Formula & Space group & Method & Result \\
\hline
Tl2UTe2Br2 & P-1 & r2SCAN+rVV10 & convex hull distance ΔE$_{hull}$ 121 meV atom⁻¹; cohesive energy E$_{c}$ 3.55 eV atom⁻¹; ρ$_{calc}$ 6.96 g cm⁻³; formation energy with SOC -0.839 eV atom⁻¹ \\
orthorhombic Sr$_{3}$Ca$_{4}$Sn$_{4}$ & Immm, orthorhombic & r²SCAN & calculated minimum vertical band gap in the presence of SOC 0.17 eV \\
tetragonal KUO$_{2}$S & P4mm, tetragonal & r2SCAN shifted to the HSE06 gap & direct absorption onset at α = 1 μm⁻¹ 3.89 eV; calculated absorption onset energy minus bandgap 0.83 eV; direct absorption onset at α = 10 μm⁻¹ 4.06 eV; linear absorption coefficient (direct transitions, 589 nm) 0.00 per μm; limiting efficiency of a 0.5-micrometre-thick solar cell based on the direct absorption spectrum 0.5 % \\
orthorhombic Tm$_{3}$B$_{5}$O$_{12}$ & Pmna, orthorhombic & r2SCAN shifted to the HSE06 gap & refractive index n$_{a}$ at 589 nm 1.82; refractive index n$_{b}$ at 589 nm 1.82; index of refraction along c at a wavelength of 589 nm 1.78 \\